Computed values

According to r²SCAN, rhombohedral Y4Zn3Sn in R-3m has an imaginary part of the dielectric constant due to interband transitions at 3 eV of 15 and an imaginary part of the dielectric constant due to interband transitions at 5 eV of 6.2.
At the r²SCAN level, tetragonal Mg3AgSn2 in P4/mmm shows an imaginary part of the dielectric constant due to interband transitions at 3 eV of 7.9 and an imaginary part of the dielectric constant due to interband transitions at 5 eV of 1.8.
According to r²SCAN, Tb3Ir3Ga8 in Immm has an imaginary part of the dielectric constant due to interband transitions at 0.5 eV of 52, an imaginary part of the dielectric constant due to interband transitions at 0.75 eV of 33, an imaginary part of the dielectric constant due to interband transitions at 1 eV of 34, an imaginary part of the dielectric constant due to interband transitions at 1.25 eV of 25, an imaginary part of the dielectric constant due to interband transitions at 1.5 eV of 20 and an imaginary part of the dielectric constant due to interband transitions at 2 eV of 20.
At the r²SCAN level, tetragonal ZrPtCuSi2 in I-4m2 shows an imaginary part of the dielectric constant due to interband transitions at 3 eV of 15 and an imaginary part of the dielectric constant due to interband transitions at 5 eV of 10.
According to r²SCAN, orthorhombic Ba2RuRhGa6 in Immm has an imaginary part of the dielectric constant due to interband transitions at 3 eV of 17 and an imaginary part of the dielectric constant due to interband transitions at 5 eV of 6.0.
According to r²SCAN, orthorhombic Ca6Mg5Ga in Immm has an imaginary part of the dielectric constant due to interband transitions at 0.5 eV of 52, an imaginary part of the dielectric constant due to interband transitions at 0.75 eV of 17, an imaginary part of the dielectric constant due to interband transitions at 1 eV of 8.7, an imaginary part of the dielectric constant due to interband transitions at 1.25 eV of 12, an imaginary part of the dielectric constant due to interband transitions at 1.5 eV of 12 and an imaginary part of the dielectric constant due to interband transitions at 2 eV of 12.
At the r²SCAN level, tetragonal SmRh2B2C in I4/mmm shows an imaginary part of the dielectric constant due to interband transitions at 3 eV of 15 and an imaginary part of the dielectric constant due to interband transitions at 5 eV of 7.2.
At the r²SCAN level, Au3Zn4 in Immm shows an imaginary part of the dielectric constant due to interband transitions at 3 eV of 8.8 and an imaginary part of the dielectric constant due to interband transitions at 5 eV of 3.8.
According to r²SCAN, orthorhombic La2YGa4 in Immm has an imaginary part of the dielectric constant due to interband transitions at 3 eV of 11 and an imaginary part of the dielectric constant due to interband transitions at 5 eV of 9.1.
At the r²SCAN level, Ni5Ga4Al in P4/mmm shows an imaginary part of the dielectric constant due to interband transitions at 0.5 eV of 4.8, an imaginary part of the dielectric constant due to interband transitions at 0.75 eV of 1.7, an imaginary part of the dielectric constant due to interband transitions at 1 eV of 1.6, an imaginary part of the dielectric constant due to interband transitions at 1.25 eV of 3.5, an imaginary part of the dielectric constant due to interband transitions at 1.5 eV of 4.3 and an imaginary part of the dielectric constant due to interband transitions at 2 eV of 8.6.
According to r²SCAN, orthorhombic Mg2Pt4Si3 in Cmce has an imaginary part of the dielectric constant due to interband transitions at 3 eV of 12 and an imaginary part of the dielectric constant due to interband transitions at 5 eV of 6.5.
At the r²SCAN level, monoclinic Pd4Pt2Au3 in C2/m shows an imaginary part of the dielectric constant due to interband transitions at 0.5 eV of 115, an imaginary part of the dielectric constant due to interband transitions at 0.75 eV of 79, an imaginary part of the dielectric constant due to interband transitions at 1 eV of 49, an imaginary part of the dielectric constant due to interband transitions at 1.25 eV of 35, an imaginary part of the dielectric constant due to interband transitions at 1.5 eV of 27 and an imaginary part of the dielectric constant due to interband transitions at 2 eV of 18.
According to r²SCAN, Zr4C2Se in R-3m has an imaginary part of the dielectric constant due to interband transitions at 0.5 eV of 4.5, an imaginary part of the dielectric constant due to interband transitions at 0.75 eV of 35, an imaginary part of the dielectric constant due to interband transitions at 1 eV of 33, an imaginary part of the dielectric constant due to interband transitions at 1.25 eV of 31, an imaginary part of the dielectric constant due to interband transitions at 1.5 eV of 24 and an imaginary part of the dielectric constant due to interband transitions at 2 eV of 13.
According to r²SCAN, tetragonal La2ZnAl in P4/mmm has an imaginary part of the dielectric constant due to interband transitions at 3 eV of 9.5 and an imaginary part of the dielectric constant due to interband transitions at 5 eV of 5.1.
At the r²SCAN level, orthorhombic LaRh2Bi in Pnma shows an imaginary part of the dielectric constant due to interband transitions at 0.5 eV of 87, an imaginary part of the dielectric constant due to interband transitions at 0.75 eV of 56, an imaginary part of the dielectric constant due to interband transitions at 1 eV of 41, an imaginary part of the dielectric constant due to interband transitions at 1.25 eV of 33, an imaginary part of the dielectric constant due to interband transitions at 1.5 eV of 25 and an imaginary part of the dielectric constant due to interband transitions at 2 eV of 14.
According to r²SCAN, NiCr2S4 in Fd-3m has an imaginary part of the dielectric constant due to interband transitions at 3 eV of 7.6 and an imaginary part of the dielectric constant due to interband transitions at 5 eV of 5.8.
At the r2SCAN+rVV10 level, TiSe in P21/m shows an imaginary part of the dielectric constant due to interband transitions at 0.5 eV of 74, an imaginary part of the dielectric constant due to interband transitions at 0.75 eV of 23, an imaginary part of the dielectric constant due to interband transitions at 1 eV of 14, an imaginary part of the dielectric constant due to interband transitions at 1.25 eV of 14, an imaginary part of the dielectric constant due to interband transitions at 1.5 eV of 15 and an imaginary part of the dielectric constant due to interband transitions at 2 eV of 14.
At the r²SCAN level, orthorhombic Ba3Hg10In in Immm shows an imaginary part of the dielectric constant due to interband transitions at 3 eV of 9.0 and an imaginary part of the dielectric constant due to interband transitions at 5 eV of 2.6.
According to r²SCAN, CaLa2Ag in Immm has an imaginary part of the dielectric constant due to interband transitions at 0.5 eV of 71, an imaginary part of the dielectric constant due to interband transitions at 0.75 eV of 57, an imaginary part of the dielectric constant due to interband transitions at 1 eV of 49, an imaginary part of the dielectric constant due to interband transitions at 1.25 eV of 35, an imaginary part of the dielectric constant due to interband transitions at 1.5 eV of 27 and an imaginary part of the dielectric constant due to interband transitions at 2 eV of 17.
According to r²SCAN, orthorhombic Ca3Rh2Ga9 in Immm has an imaginary part of the dielectric constant due to interband transitions at 0.5 eV of 50, an imaginary part of the dielectric constant due to interband transitions at 0.75 eV of 35, an imaginary part of the dielectric constant due to interband transitions at 1 eV of 33, an imaginary part of the dielectric constant due to interband transitions at 1.25 eV of 31, an imaginary part of the dielectric constant due to interband transitions at 1.5 eV of 25 and an imaginary part of the dielectric constant due to interband transitions at 2 eV of 22.
At the r2SCAN+rVV10 level, orthorhombic LaMg2Bi2 in Cmcm shows an imaginary part of the dielectric constant due to interband transitions at 3 eV of 20 and an imaginary part of the dielectric constant due to interband transitions at 5 eV of 5.6.
According to r²SCAN, tetragonal MnCo5 in P4/mmm has an imaginary part of the dielectric constant due to interband transitions at 3 eV of 17 and an imaginary part of the dielectric constant due to interband transitions at 5 eV of 5.4.
According to r²SCAN, monoclinic Rh4Sn3Te in Pm has an imaginary part of the dielectric constant due to interband transitions at 0.5 eV of 20, an imaginary part of the dielectric constant due to interband transitions at 0.75 eV of 21, an imaginary part of the dielectric constant due to interband transitions at 1 eV of 27, an imaginary part of the dielectric constant due to interband transitions at 1.25 eV of 27, an imaginary part of the dielectric constant due to interband transitions at 1.5 eV of 22 and an imaginary part of the dielectric constant due to interband transitions at 2 eV of 22.
At the r²SCAN level, orthorhombic Hf3Zr2Sn in Cmmm shows an imaginary part of the dielectric constant due to interband transitions at 0.5 eV of 78, an imaginary part of the dielectric constant due to interband transitions at 0.75 eV of 63, an imaginary part of the dielectric constant due to interband transitions at 1 eV of 49, an imaginary part of the dielectric constant due to interband transitions at 1.25 eV of 38, an imaginary part of the dielectric constant due to interband transitions at 1.5 eV of 28 and an imaginary part of the dielectric constant due to interband transitions at 2 eV of 16.